First-principles data

1. shorted metal-ferroelectric-metal structure of Pca2_1 Hf0.5Zr0.5O2(001) with Mo(110) as top and bottom electrodes, 8 cation planes thick, ordered alloy, bcc Mo strained to fit the film, abrupt single-domain model, polarization counted from cubic fluorite, with 1/2 F added for each outermost cation at its top interface, polarized toward the top interface: r²SCAN+rVV10 (remark: not checked against measurements; includes any change in the interface's reconstruction) energy change from the stoichiometric interface (relative to F2 at 0 K, uncorrected) -4.56 eV per F added